{"formula": "monoclinic HfO2", "sg": "P21/c", "case": "Nb on Hf's site next to Sn on Hf's site, charge -2, spin 1/2, about C1 symmetry, nucleus: Hf with 7 O at 2.06 to 2.26 Å, 3.42 Å from the atom with the most spin", "xc": "HSE06 hybrid DFT", "remark": "hardly checked against measurements for such a metal; the isotropic part lacks core polarization", "principal component of A(¹⁷⁷Hf) with the smallest absolute value [MHz]": 6.62, "intermediate-magnitude principal value of the ¹⁷⁷Hf hyperfine tensor [MHz]": 6.92, "¹⁷⁷Hf A-tensor eigenvalue of largest magnitude [MHz]": 7.26}